Computed values

Xe–Pt pair (neutral atoms, isolated), lowest-energy state found, zero impact parameter, as a function of c.m. collision energy
functional: scalar-relativistic LDA
remark: not checked against measurements; lacks spin-orbit coupling, which matters here
minimum internuclear distance at a collision energy of 1 eV: 1.991 Å
minimum internuclear distance at a collision energy of 3 eV: 1.899 Å
minimum internuclear distance at a collision energy of 10 eV: 1.732 Å
minimum internuclear distance at a collision energy of 30 eV: 1.526 Å
minimum internuclear distance at a collision energy of 100 eV: 1.267 Å

an isolated pair of neutral He and Na atoms, lowest electronic state found, head-on collision, by centre-of-mass energy
functional: scalar-relativistic PBE0
remark: not checked against measurements
minimum internuclear distance at a collision energy of 1000 eV: 0.1461 Å
minimum internuclear distance at a collision energy of 3000 eV: 0.0699 Å

Ne–K pair (neutral atoms, isolated), lowest-energy state found, zero impact parameter, as a function of c.m. collision energy
functional: scalar-relativistic MP2
remark: not checked against measurements
minimum internuclear distance at a collision energy of 1000 eV: 0.3843 Å
minimum internuclear distance at a collision energy of 3000 eV: 0.234 Å

B–Ar pair (neutral atoms, isolated), lowest-energy state found, zero impact parameter, as a function of c.m. collision energy
functional: scalar-relativistic Hartree-Fock
remark: not checked against measurements
minimum internuclear distance at a collision energy of 1 eV: 2.160 Å
minimum internuclear distance at a collision energy of 3 eV: 1.681 Å
minimum internuclear distance at a collision energy of 10 eV: 1.272 Å
minimum internuclear distance at a collision energy of 30 eV: 1.006 Å
minimum internuclear distance at a collision energy of 100 eV: 0.736 Å
minimum internuclear distance at a collision energy of 300 eV: 0.4844 Å

Be–Mn pair (neutral atoms, isolated), lowest-energy state found, zero impact parameter, as a function of c.m. collision energy
functional: scalar-relativistic r2SCAN
remark: not checked against measurements
minimum internuclear distance at a collision energy of 1 eV: 1.673 Å
minimum internuclear distance at a collision energy of 3 eV: 1.421 Å
minimum internuclear distance at a collision energy of 10 eV: 1.125 Å
minimum internuclear distance at a collision energy of 30 eV: 0.889 Å
minimum internuclear distance at a collision energy of 100 eV: 0.662 Å
minimum internuclear distance at a collision energy of 300 eV: 0.4621 Å

an isolated pair of neutral F and Se atoms, lowest electronic state found, head-on collision, by centre-of-mass energy
functional: scalar-relativistic MP2
remark: not checked against measurements
minimum internuclear distance at a collision energy of 1 eV: 1.351 Å
minimum internuclear distance at a collision energy of 3 eV: 1.301 Å
minimum internuclear distance at a collision energy of 10 eV: 1.190 Å
minimum internuclear distance at a collision energy of 30 eV: 1.040 Å
minimum internuclear distance at a collision energy of 100 eV: 0.840 Å
minimum internuclear distance at a collision energy of 300 eV: 0.636 Å

H–O pair (neutral atoms, isolated), lowest-energy state found, zero impact parameter, as a function of c.m. collision energy
functional: scalar-relativistic LDA
remark: not checked against measurements
minimum internuclear distance at a collision energy of 1 eV: 0.647 Å
minimum internuclear distance at a collision energy of 3 eV: 0.616 Å
minimum internuclear distance at a collision energy of 10 eV: 0.542 Å
minimum internuclear distance at a collision energy of 30 eV: 0.4357 Å
minimum internuclear distance at a collision energy of 100 eV: 0.2949 Å
minimum internuclear distance at a collision energy of 300 eV: 0.1718 Å

Ti–Te pair (neutral atoms, isolated), lowest-energy state found, zero impact parameter, as a function of c.m. collision energy
functional: scalar-relativistic Hartree-Fock
remark: not checked against measurements
minimum internuclear distance at a collision energy of 1000 eV: 0.612 Å
minimum internuclear distance at a collision energy of 3000 eV: 0.4259 Å

an isolated pair of neutral Fe and La atoms, lowest electronic state found, head-on collision, by centre-of-mass energy
functional: scalar-relativistic MP2
remark: not checked against measurements; less sure, as one determinant describes the pair poorly; far from CCSD(T), as second order isn't enough
minimum internuclear distance at a collision energy of 1 eV: 1.517 Å
minimum internuclear distance at a collision energy of 3 eV: 1.490 Å
minimum internuclear distance at a collision energy of 10 eV: 1.406 Å

He–La pair (neutral atoms, isolated), lowest-energy state found, zero impact parameter, as a function of c.m. collision energy
functional: scalar-relativistic PBE0
remark: not checked against measurements
minimum internuclear distance at a collision energy of 1 eV: 1.877 Å
minimum internuclear distance at a collision energy of 3 eV: 1.607 Å
minimum internuclear distance at a collision energy of 10 eV: 1.292 Å
minimum internuclear distance at a collision energy of 30 eV: 0.991 Å
minimum internuclear distance at a collision energy of 100 eV: 0.707 Å
minimum internuclear distance at a collision energy of 300 eV: 0.4855 Å

Ne–Zr pair (neutral atoms, isolated), lowest-energy state found, zero impact parameter, as a function of c.m. collision energy
functional: scalar-relativistic CCSD(T)
remark: not checked against measurements
minimum internuclear distance at a collision energy of 3000 eV: 0.3052 Å

N–Ni pair (neutral atoms, isolated), lowest-energy state found, zero impact parameter, as a function of c.m. collision energy
functional: scalar-relativistic ωB97M-V
remark: not checked against measurements
minimum internuclear distance at a collision energy of 1000 eV: 0.3647 Å
minimum internuclear distance at a collision energy of 3000 eV: 0.2261 Å